DFT results

compound; case; functional; remark; result
Zn2SnO4 (P4122) with Hf on 25% of the Sn sites (3.1×10²¹ cm⁻³); periodic array of neutral dopants, at the undoped r2SCAN lattice, no spin-orbit coupling; HSE06 on r²SCAN geometries; not checked against measurements; "number of free carriers per dopant in the host's bands 0.00; theoretical band gap of the undoped host 3.228 eV; theoretical gap between the doped cell's filled and empty bands (at the sampled k-points) 3.497 eV"
BP (F-43m) at a substitutional O doping level of 6.7×10²⁰ cm⁻³ (P-site dopant fraction x = 1.56%); periodic array of neutral dopants, at the undoped r2SCAN lattice, site symmetry 3m, no spin-orbit coupling; r2SCAN; "not checked against measurements; one dopant per cell can't show mixed charge states"; number of free carriers per dopant in the host's bands 0.00
InP (F-43m) at a substitutional Tl doping level of 3.1×10²⁰ cm⁻³ (In-site dopant fraction x = 1.56%); periodic array of neutral dopants, at the undoped r2SCAN+rVV10 lattice, no spin-orbit coupling; LAK on r²SCAN geometries; not checked against measurements; number of free carriers per dopant in the host's bands 0.00
anatase TiO2 (I41/amd) with Ge on 1.56% of the Ti sites (4.6×10²⁰ cm⁻³); periodic array of neutral dopants, at the undoped r2SCAN lattice, no spin-orbit coupling; r2SCAN; not checked against measurements; number of free carriers per dopant in the host's bands 0.00
AlN:In (P63mc, [In] = 1.3×10²¹ cm⁻³, 2.78% of Al sites); periodic array of neutral dopants, at the undoped r2SCAN lattice, no spin-orbit coupling; HSE06 on r²SCAN geometries; not checked against measurements; "number of free carriers per dopant in the host's bands 0.00; theoretical band gap of the undoped host 5.582 eV; theoretical gap between the doped cell's filled and empty bands (at the sampled k-points) 5.380 eV"
AlAs (F-43m) at a substitutional C doping level of 6.8×10²⁰ cm⁻³ (Al-site dopant fraction x = 3.12%); periodic array of neutral dopants, at the undoped r2SCAN lattice, no spin-orbit coupling; LAK on r²SCAN geometries; "not checked against measurements; one dopant per cell can't show mixed charge states"; number of free carriers per dopant in the host's bands 0.00